Computed values

crystal & space group & system & theory & remark & DOS near E$_F$ (about ±0.4 eV) [states/eV per atom] \\
\hline
ordered W$_{0.5}$Mo$_{0.5}$Si & P$\bar{6}$m2 & neutral molybdenum antisite on the tungsten site, 36-atom cell & DFT-PBE & - & 0.390 \\
lutetium nickel borocarbide & I4/mmm & - & DFT-r2SCAN & doubtful & 0.394 \\